Computed values

## wurtzite ZnO, Au replacing Zn, overall spin moment 1 μB when the defect charge is 0, 0 μB when it is -1
DD-r2SCAN + one-dimensional multiphonon theory with HSE06 coupling results
remark: from an extrapolated curve; other routes probably dominate; depends on where the coupling is taken; such values missed their lab check badly, and real capture can be far faster
direct multiphonon-emission cross section for valence-band hole capture at room temperature, q = -1: 1.2e-18 cm²